## molybdenum sesquioxide [Pbcn], element: Mo
PBEsol+U+V (U and V by linear response) results
largest moment of an atom by PBEsol+U+V: 1.68 μB